| Crystal | System | Method | Remark | C 1s core-electron binding energy shift (ΔCEBE) from C with 3 H and one Si as bonded neighbors in an isolated Me2Si(NMe2)2 molecule [eV] | Initial-state shift ΔE_init(C 1s) relative to C bonded to 3 H and Si in a free SiMe2(NMe2)2 molecule [eV] | Final-state contribution to the C 1s binding-energy shift relative to C bonded to 3 H and Si in gas-phase SiMe2(NMe2)2 [eV] |
|---|---|---|---|---|---|---|
| SiO₂(101) (α-cristobalite, single SiOH: 4.9 nm⁻²) | C atom (in C3H7O2Si; bonded to 3 H and Si; one of 2 alike) of the adsorbed product of the step O-SiMe2(NMe2)* + HCOOH → O-SiMe2(O2CH)* + HNMe2 (earlier: SiMe2(NMe2)2 binds at O-H and loses NMe2 as HNMe2), coverage 0.61 per nm² | r²SCAN ΔSCF on r²SCAN+rVV10 geometries | not checked against measurements; the product may have lower forms | 0.50 | 0.92 | -0.42 |